Simulation summary

- adsorbed TiCl4 on a fluorinated monoclinic ZrO2 (-111) surface carrying 18.0 F atoms per nm², molecular adsorption, coverage 0.75 nm⁻²: r2SCAN+rVV10 (remark: partly dissociated, with a bond stretched by over 18%; the surface is metastable, as it has a lower form; a bond of the surface opens) shortest interfacial Cl-Zr bond, adsorbate Cl to substrate Zr 2.48 Å, shortest interfacial Ti-F bond, adsorbate Ti to substrate F 2.06 Å, largest adsorption-induced change in Ti-Cl bond length 0.551 Å